DFT results

With PBEsol ΔSCF on r²SCAN+rVV10 geometries, we obtain for an O atom (in C6H18HfN3OZn; bonded to Hf and Zn; accepting an H bond from O) of the adsorbed product of the step Zn-O-H* + Hf(NMe2)4 → Zn-O-Hf(NMe2)3* + HNMe2 (earlier: ZnMe2 binds at O-H and loses Me as CH4, then H2O replaces the grafted group's Me with OH, releasing CH4) on SiO<sub>2</sub>(101) (α-cristobalite, single SiOH: 4.9 nm⁻²) (at a coverage of 0.61/nm²) (remark: its lab check passed, but had no case like this; the product may have lower forms) an O 1s core-electron binding energy (CEBE) from the adsorbate-free substrate's vacuum level on a scale anchored to one measured line of 535.67 eV and a XPS chemical shift of O 1s from the substrate component of -2.27 eV. Calculations on an O atom (in Cl3MoO; bonded to Mo) of the adsorbed product of the step O-H* + MoOCl4 → O-MoOCl3* + HCl on HfO<sub>2</sub>(-111) (monoclinic, hydroxylated, 2.3 terminal OH nm⁻² + 2.3 bridging OH nm⁻²) (at a coverage of 0.76/nm²) with PBEsol ΔSCF on r²SCAN+rVV10 geometries (remark: its lab check passed, but had no case like this; the product may have lower forms; less sure, as electrons probably drifted into a level that the hole pulls down) yield an O 1s core-electron binding energy (CEBE) from the adsorbate-free substrate's vacuum level on a scale anchored to one measured line of 536.13 eV and a XPS chemical shift of O 1s from the substrate component of 0.78 eV. Calculations on a surface O atom (bonded to 5 Al; 2.2 Å below the adsorbate-free surface's top heavy atom) beside the adsorbed product of the step Hf(NEtMe)4 → Hf(NEtMe)3* + NEtMe* on pristine (0001) facet of α-phase Al<sub>2</sub>O<sub>3</sub> (at a coverage of 0.73/nm²) with r²SCAN ΔSCF on r²SCAN+rVV10 geometries (remark: its lab check passed, but had no case like this; the product may have lower forms) yield an O 1s core-electron binding energy (CEBE) from the adsorbate-free substrate's vacuum level on a scale anchored to one measured line of 535.50 eV, a XPS chemical shift of O 1s from the substrate component of 0.16 eV, an O 1s BE shift from the substrate line (initial-state part only) of 0.25 eV and a screening component of the substrate-referenced oxygen 1s binding-energy shift of -0.09 eV. With PBEsol ΔSCF on r²SCAN+rVV10 geometries, we obtain for a surface O atom (bonded to Ga, Zn and In, and to Al of the adsorbate; 1.9 Å below the adsorbate-free surface's top heavy atom) beside reacted AlMe3 (split into C2H6Al (on O and Zn) and CH3 (on In)) on bare non-crystalline InGaZnO<sub>4</sub> (at a coverage of 0.86/nm²) (remark: its lab check passed, but had no case like this; one small patch, and a learned potential made the glass; other products may be lower) an O 1s core-electron binding energy (CEBE) from the adsorbate-free substrate's vacuum level on a scale anchored to one measured line of 536.76 eV and a XPS chemical shift of O 1s from the substrate component of 0.67 eV.